Simulation summary

Formula & Symmetry & System & Theory & Remark & Result \\
\hline
VWMoRu (110) & F-43m, #216 & 4.3 Å thick layer & MS1 & - & E$_{vac}$ − E$_F$ 4.48 eV \\
Y$_2$VAsO$_8$ & I-4m2, #119 & - & DFT-LDA & - & E$_f$ -2.97 eV/atom \\
MgCo & Fd-3m & Cu substituting for Co (site 1 of 2), 1 in 12 & r2SCAN meta-GGA & doubtful: the cells may differ in a second way, such as a distortion that only some of them made, so their differences needn't come from the stated change & substitutional energy -0.04 eV \\
YAg8 & I4/mmm & (110) surface, 12.4 Å film & HSE06 hybrid DFT & - & E$_{vac}$ − E$_F$ 3.98 eV \\
Na$_4$AgCl$_5$ (11-20) & R-3m, #166 & 7.9 Å thick layer & DFT (PBEsol) & - & CBM depth below vacuum 2.58 eV \\
PuNiC2 & Amm2 & S substituting for C, 25% S & TM & doubtful: the average over energy may be far from the value at the Fermi level itself, and can even change the other way & electronic DOS in a window of about ±0.4 eV centered on the Fermi energy 1.010 states/eV per atom \\
MoRu$_6$Al$_5$ (001) & Immm, #71 & 19.0 Å thick layer & PET-OMAD-S (machine-learned potential) & - & surface energy γ 2.36 J m-2 \\
ordered Sc$_{0.625}$In$_{0.25}$Al$_{0.125}$N & C222, #21 & - & DFT-LDA & - & calculated maximum gap around the Fermi energy 0.746 eV; calculated ε(lowest unoccupied) − ε(highest occupied) 0.746 eV \\
RhPdZnGa & - & thin film exposing the (110) face, ≈8 Å thick, Ga → Cd substitution at the outermost Ga sites & rev-vdW-DF2 & doubtful & electronic DOS in a window of about ±0.2 eV centered on the Fermi energy 0.454 states/eV per atom \\
majindeite (Mg$_2$Mo$_3$O$_8$) & - & - & HISS & doubtful: a label or description may not fit the structure that was computed & calculated maximum gap around the Fermi energy 2.481 eV; calculated ε(lowest unoccupied) − ε(highest occupied) 2.481 eV \\
Na2PtTe2 & Cmc21 & neutral Na vacancy (8-fold site), 30-atom cell & HSE06 hybrid DFT & - & calculated maximum gap around the Fermi energy 1.308 eV; calculated ε(lowest unoccupied) − ε(highest occupied) 0.000 eV \\
spinel zinc aluminum selenide & - & - & GAM & - & arithmetic mean of the Voigt and Reuss shear moduli 31.12 GPa; E$_{Hill}$ 79.00 GPa; elastic constant C$_{11}$ 80.02 GPa; elastic constant C$_{12}$ 45.59 GPa; elastic constant C$_{44}$ 46.23 GPa; Poisson's ratio (Hill) 0.269 \\
ordered BaCaZn$_{0.25}$Cd$_{0.75}$ & Cm, #8 & - & PET-OMAD-S (machine-learned potential) & - & arithmetic mean of the Voigt and Reuss shear moduli 8.69 GPa; E$_{Hill}$ 21.48 GPa; frequency of the highest optical mode at Γ in the computed cell 164.1 1/cm; energy relative to the composition-weighted average of BaCaZn and BaCaCd in their Cmcm forms 3.206 meV atom⁻¹; Poisson's ratio (Hill) 0.236; speed of sound (longitudinal, polycrystalline) 2.517 km s⁻¹ \\
Sr$_2$La$_2$O$_5$ & Cmce, #64 & - & HSE06 hybrid DFT & - & average volume per atom 15.9 Å3/atom \\
CuHgF$_5$ & C2/m, #12 & cadmium on the mercury site, sublattice concentration 1/4 & vdW-DF2 & - & total spin moment m$_s$ of the cell 0.019 μB; max. atomic spin moment m$_s$ 0.833 μB \\
Sc$_5$Cu$_2$ & C2/c, #15 & neutral helium interstitial, supercell size: 28 atoms, chemical potential limit: Sc-rich & DFT (PBEsol) & - & defect formation enthalpy ΔH$_f$ 1.58 eV \\